{"formula": "reduced-density amorphous InGaZnO4 (ρ = 5.53 g cm⁻³)", "case": "Ga atom (bonded to 4 O; 3.82 Å from the defect) at an O vacancy holding two H (charge 0; as two H on metals; the missing O was bonded to 1 In and 2 Ga; nearest metals Ga at 1.6 Å, In at 2.2 Å, Ga at 2.5 Å, Zn at 2.9 Å and Ga at 3.6 Å)", "xc": "r2SCAN", "remark": "such values missed their lab check; a learned potential made the glass", "⁷¹Ga quadrupole coupling constant (C_Q) [MHz]": -10.8, "asymmetry parameter η of the electric field gradient tensor": 0.46}